HSE06 ΔSCF on r²SCAN+rVV10 geometries gives a Cl atom (bonded to Hf; one of 4 alike) of intact adsorbed HfCl4 on amorphous Si3N4 with 4.3 F and 4.3 NH per nm² (coverage 0.86 per nm²) (remark: not checked against measurements; one small patch, and a learned potential made the glass; the surface is metastable, as it has a lower form) a Cl 2p3/2 binding energy minus that of Cl bonded to Hf in gaseous HfCl₄ of -2.22 eV. PBEsol ΔSCF on r²SCAN+rVV10 geometries predicts that a Cl atom (bonded to Ti; one of 3 alike) of intact adsorbed TiCl4 on fluorinated m-HfO₂(1̄11) at a coverage of 18.3 F atoms nm⁻² (surface concentration Γ = 0.76 nm⁻²) (remark: not checked against measurements; the surface is metastable, as it has a lower form; partly dissociated, with a bond stretched by over 18%; a bond of the surface opens) has a Cl 2p3/2 binding energy minus that of Cl bonded to Ti in gaseous TiCl₄ of -1.07 eV. PBEsol ΔSCF on r²SCAN+rVV10 geometries gives a Cl atom (bonded to Al; accepting an H bond from O) of intact adsorbed AlMe2Cl on low quartz SiO₂(101̄0) with 7.6 vicinal hydroxyls per nm² (surface concentration Γ = 0.76 nm⁻²) (remark: not checked against measurements) a ΔE_B(Cl 2p3/2) relative to gaseous Me2AlCl, Cl bonded to Al of -0.96 eV. HSE06 ΔSCF on r²SCAN+rVV10 geometries gives a Cl atom (bonded to Ta, and to Al of the surface; Cl-Ta 2.72 Å, Cl-surface Al 2.31 Å) of intact adsorbed TaCl5 on amorphous Al₂O₃ with 7.2 F atoms/nm² (surface concentration Γ = 0.90 nm⁻²) (remark: not checked against measurements; one small patch, and a learned potential made the glass; the surface is metastable, as it has a lower form; a bond of the surface opens) a Cl 2p3/2 binding energy shift with respect to the mean Cl bonded to Ta in the free TaCl₅ molecule (5 atoms) of -0.65 eV. r²SCAN ΔSCF on r²SCAN+rVV10 geometries gives a Cl atom (bonded to Mo) of intact adsorbed MoO2Cl2 on bare wurtzite ZnO(10-10) (coverage 0.75 per nm²) (remark: not checked against measurements; partly dissociated, with a bond stretched by over 18%; at best metastable, as a reacted form is lower; less sure, as electrons probably drifted into a level that the hole pulls down) a Cl 2p3/2 binding energy minus that of Cl bonded to Mo in gaseous MoO₂Cl₂ of -2.30 eV and a core-hole screening part of the Cl 2p3/2 CLS relative to Cl bonded to Mo in an isolated MoO₂Cl₂ molecule of -1.38 eV. r²SCAN ΔSCF on r²SCAN+rVV10 geometries gives a Cl atom (bonded to Si; 1.9 Å above the adsorbate-free surface's top heavy atom) of intact adsorbed SiCl4 on clean m-ZrO₂(1̄11) (surface concentration Γ = 0.75 nm⁻²) (remark: not checked against measurements; at best metastable, as a reacted form is lower) a Cl 2p3/2 binding energy minus that of Cl bonded to Si in gaseous SiCl₄ of -2.64 eV, an initial-state component of the Cl 2p3/2 binding energy shift with respect to Cl bound to Si in gaseous SiCl₄ of -1.26 eV and a core-hole screening part of the Cl 2p3/2 CLS relative to Cl bonded to Si in an isolated SiCl₄ molecule of -1.38 eV.